Calculated properties

amorphous In-Ga-Zn oxide (In:Ga:Zn = 3:1:1), O atom (bonded to 2 In, 1 Ga and 1 Zn; 2.62 Å from the defect) at an O vacancy (charge +2; the missing O was bonded to 2 In and 2 Zn; nearest metals Zn at 2.2 Å, In at 2.5 Å, Zn at 2.6 Å, In at 2.7 Å and Zn at 3.6 Å) by r2SCAN meta-GGA (remark: not checked against measurements; a learned potential made the glass; without the cell's charged background, about 0.2 eV higher per unit of positive charge; with the core hole its sign may differ) → initial-state O 1s core-level binding energy shift relative to the O average in the defect-free film 0.54 eV, defect-induced initial-state shift in the O 1s binding energy of the same atom 0.44 eV
Al(CH₃)F* dissociation to Al(CH₃)* + F* on the (110) face of Al-terminated D0₂₃ (ZrAl3-type) ZrAl₃ by r²SCAN+rVV10//rev-vdW-DF2 (remark: the same calculation in rev-vdW-DF2 missed its lab check) → barrier height from the adsorbed reactant to the transition state 0.50 eV
InGaZnO₄ quenched into the amorphous state at 3 K ps⁻¹, O atom (bonded to 2 Ga and 1 Zn at 1.80 to 2.00 Å), defect-free quenched configuration #6 by HSE06 on r²SCAN geometries (remark: such values missed their lab check; a learned potential made the glass) → nuclear quadrupole coupling constant C_Q of ¹⁷O 5.54 MHz
gas-phase dissociation Co(CO)(NO)(CNMe) → Co(NO)(CNMe) + CO, CNMe: methyl isocyanide by CCSD(T)//ωB97X-D3(BJ) (remark: not checked against measurements; some of this molecule's thresholds have a large triples correction) → energy required to break the bond at T = 0 K 1.69 eV
the third transition state in the aqueous cleavage of the Si-H bond of SiH2(NH2)-H (a cluster model of hydrogen-rich nitride or polysilazane) by HF2⁻, 3 further explicit waters, etchant at 1 mol/L, associative path; at this point: Si-H breaks by B3LYP-D4/C-PCM → Si(central)–H(leaving) bond length 2.585 Å, magnitude of the imaginary frequency ν‡ 300 cm⁻¹
argutite (GeO₂), As_Ge-As_Ge associate, charge +1, spin 1/2, about C2v symmetry, nucleus: O with 3 Ge at 1.87 to 1.90 Å, 4.34 Å from the atom with the most spin, mean of 2 alike by r²SCAN on HSE06 geometries (remark: this charge is never the stable one) → CQ(¹⁷O) 7.87 MHz, local spin population from Voronoi analysis 0.009 electrons
CdI₂-type ZnCl₂ layer stacked antiparallel on HfS₂ in the AbC AcB configuration, stacking order: bottom → top, anions: uppercase, in-plane lattices: strained to match by rev-vdW-DF2 (remark: not checked against measurements) → interlayer spacing d (between the facing atomic planes) 3.028 Å, Δφ (electrostatic potential in vacuum, above minus below) 87.9 mV, interlayer shear phonon frequency with the layers treated as rigid 17.0 cm⁻¹, rigid-layer breathing mode frequency 35.1 cm⁻¹
gas-phase dissociative ionization e⁻ + SiMe3(OAc) → SiMe3 + OAc⁺ (rearranged) + 2 e⁻ by CCSD(T)//ωB97X-D3(BJ) (remark: not checked against measurements) → thermodynamic threshold (T = 0 K) 13.01 eV